DFT results

| Formula | System | Functional | Remark | Nuclear quadrupole coupling constant C_Q of ⁶⁷Zn [MHz] | Asymmetry parameter η of the electric field gradient tensor |
|---|---|---|---|---|---|
| amorphous InGaZnO4 of low density (4.75 g/cm³) | Zn atom (neighbours O at 1.92, 1.97 and 2.00 Å; H at 1.65 Å; nearest metal Zn at 2.78 Å; 1.65 Å from the defect) at an O vacancy holding two H (charge 0; as two H on metals; the missing O was bonded to 1 Ga and 2 Zn; nearest metals Ga at 1.8 Å, Zn at 2.0 Å, Zn at 2.8 Å, In at 2.9 Å and Ga at 3.7 Å) | r2SCAN meta-GGA | such values missed their lab check; a learned potential made the glass | 20.5 | 0.61 |